With r2SCAN, we obtain for RuCaO₄ in P-1 a G-modulus of 40 GPa and a modulus of elasticity of 105 GPa. With r2SCAN, we obtain for Nb5Al2C3 in R-3m a G-modulus of 135 GPa and a modulus of elasticity of 330 GPa. Calculations on Ta5Ga2C3 in R-3m with r2SCAN yield a G-modulus of 142.3 GPa and a modulus of elasticity of 354 GPa. With r2SCAN, we obtain for Zr₃Mg₃N in Fd-3m a G-modulus of 55 GPa and a modulus of elasticity of 139 GPa. Calculations on In₂F₃ in C2/m with r²SCAN+rVV10 yield a G-modulus of 19 GPa and a modulus of elasticity of 48 GPa. With PBEsol, we obtain for ZrGeSb in P4/nmm a G-modulus of 82 GPa and a modulus of elasticity of 197 GPa. With r2SCAN, we obtain for Cd₄HgS₅ in R3m a G-modulus of 17 GPa and a modulus of elasticity of 45 GPa. Calculations on PbSc₂S in R-3m with r2SCAN yield a G-modulus of 27 GPa and a modulus of elasticity of 73 GPa. With r2SCAN, we obtain for FeMnP₂ in Pmc2₁ a G-modulus of 128 GPa and a modulus of elasticity of 298 GPa. Calculations on Mn₃Ta in P3m1 with r2SCAN yield a G-modulus of 103 GPa and a modulus of elasticity of 234 GPa. Calculations on Nb₆TlTe₃S₅ in P-6 with r²SCAN+rVV10 yield a G-modulus of 54 GPa and a modulus of elasticity of 136 GPa. Calculations on FeCuNa₂O₄ in P2/m with r²SCAN+U yield a G-modulus of 61 GPa and a modulus of elasticity of 152 GPa.